First-principles data

Stillinger-Weber (force field) gives CdHgSeTe (R3m) (-1% uniaxial strain along [0001]) a strain energy per atom of 0.568 meV per atom and a σ (uniaxial, tension positive) of -0.586 GPa.

rigid-ion Morse (force field) predicts that barium zirconium oxide (I4/mcm) (-1.5% [001] uniaxial strain, lateral dimensions fixed) (remark: doubtful) has a strain energy per atom of 4.155 meV per atom and a σ (uniaxial, tension positive) of -6.204 GPa.

PET-MAD-S 1.6 (machine-learned potential) predicts that WMo$_{6}$ (Fmmm) (under biaxial strain of -2% in the (010) plane) has a strain energy per atom of 14.26 meV per atom and a mean biaxial stress (tension positive) of -7.396 GPa.

r²SCAN+D4 predicts that α-quartz SiO2 (P3221) (+1.2% biaxial strain in the (0001) plane) has a strain energy per atom of 0.580 meV per atom and a mean biaxial stress (tension positive) of 1.073 GPa.

DFT (LDA) predicts that 2H-carborundum (under biaxial strain of -1% in the (0001) plane) has a strain energy per atom of 4.010 meV per atom and a mean biaxial stress (tension positive) of -6.478 GPa.

DFT (LDA) gives LaYSc$_{2}$O$_{6}$ (Cm) (under biaxial strain of +1% in the (001) plane) a strain energy per atom of 0.743 meV per atom and a mean biaxial stress (tension positive) of 1.034 GPa.

DFT-PBE predicts that Sr2ZnN2 (I4/mmm) (+1% biaxial strain in the (001) plane) has a strain energy per atom of 1.541 meV per atom and a mean biaxial stress (tension positive) of 1.302 GPa.

DFT-PBEsol predicts that ordered Ba$_{0.5}$Ca$_{0.5}$TiO$_{3}$ (I$\bar{4}$2m) (under biaxial strain of +1.2% in the (100) plane) has a strain energy per atom of 3.896 meV per atom and a mean biaxial stress (tension positive) of 4.305 GPa.

DFT-PBE gives ordered Si$_{0.5}$Ge$_{0.5}$O$_{2}$ (Cmmm) (uniaxial strain ∥ [001]: +1.5%) a strain energy per atom of 2.728 meV per atom and a σ (uniaxial, tension positive) of 6.702 GPa.

SCAN predicts that ordered Si$_{0.5}$Ge$_{0.5}$ (P3m1) (uniaxial strain ∥ [0001]: -0.75%) has a strain energy per atom of 0.766 meV per atom and a σ (uniaxial, tension positive) of -1.569 GPa.

PET-MAD-S 1.6 (machine-learned potential) predicts that HfZrSi2O8 (I-4m2) (-0.8% biaxial strain in the (001) plane) has a strain energy per atom of 1.809 meV per atom and a mean biaxial stress (tension positive) of -3.401 GPa.

LDA (VWN) gives Al$_{3}$AsSb$_{2}$ (P3m1) (under biaxial strain of -1.5% in the (11$\bar{2}$0) plane) (remark: doubtful: it includes the strain energy of another functional's geometry) a strain energy per atom of -7.182 meV per atom.

PET-OMAD-S (machine-learned potential) predicts that ScInSe3 (I-4m2) (-1.5% biaxial strain in the (001) plane) has a strain energy per atom of 4.320 meV per atom and a mean biaxial stress (tension positive) of -1.836 GPa.

CHGNet 0.3.0+D3(BJ) (machine-learned potential) gives ordered W$_{0.75}$Mo$_{0.25}$S$_{0.75}$Se$_{1.25}$ (P3m1) (under biaxial strain of -1.2% in the (0001) plane) a strain energy per atom of 2.821 meV per atom and a mean biaxial stress (tension positive) of -2.076 GPa.

DFT-r2SCAN predicts that TaSbO$_{5}$ (P2/m) (under biaxial strain of +0.8% in the (001) plane) (remark: doubtful: it includes the strain energy of another functional's geometry) has a strain energy per atom of 6.293 meV per atom.

PET-OMAD-S+D3(BJ) (machine-learned potential) gives Ga2AlAs3 (P3m1) (+3% biaxial strain in the (0001) plane, other dimensions held) a strain energy per atom of 20.03 meV per atom and a mean biaxial stress (tension positive) of 4.518 GPa.

HSE03 gives ordered Sn$_{0.125}$Si$_{0.875}$ (Pm) (under biaxial strain of -0.75% in the (100) plane) (remark: doubtful: it includes the strain energy of another functional's geometry) a strain energy per atom of -0.719 meV per atom.

PET-MAD-S 1.6 (machine-learned potential) predicts that ordered SrGa$_{1.5}$Al$_{2.5}$ (P2) (uniaxial strain ∥ [001]: -1.2%) has a strain energy per atom of 0.906 meV per atom and a σ (uniaxial, tension positive) of -1.124 GPa.

DFT-PBE gives zinc rhodate spinel (under biaxial strain of -1% in the (001) plane) a strain energy per atom of 1.782 meV per atom and a mean biaxial stress (tension positive) of -2.326 GPa.

PBE+D3(BJ) gives PbSnO$_{2}$ (P4/nmm) (under biaxial strain of -1.6% in the (001) plane) a strain energy per atom of 4.552 meV per atom and a mean biaxial stress (tension positive) of -2.309 GPa.

MEAM (force field) gives diamond (carbon) ((001) in-plane biaxial strain of -3%, no out-of-plane cell relaxation) a strain energy per atom of 33.14 meV per atom and a mean biaxial stress (tension positive) of -33.43 GPa.

DFT-r2SCAN gives akimotoite (magnesium metasilicate) (R$\bar{3}$) (under biaxial strain of -1.5% in the (0001) plane) a strain energy per atom of 7.796 meV per atom and a mean biaxial stress (tension positive) of -9.232 GPa.

rev-vdW-DF2 gives Sn2SbS2I3 (Cmcm) (+3% biaxial strain in the (010) plane) a strain energy per atom of 10.75 meV per atom and a mean biaxial stress (tension positive) of 1.851 GPa.

PET-MAD-S 1.6 (machine-learned potential) predicts that ordered Ge$_{0.75}$Si$_{0.25}$ (Cm) (under biaxial strain of -1.5% in the (001) plane) has a strain energy per atom of 4.325 meV per atom and a mean biaxial stress (tension positive) of -2.115 GPa.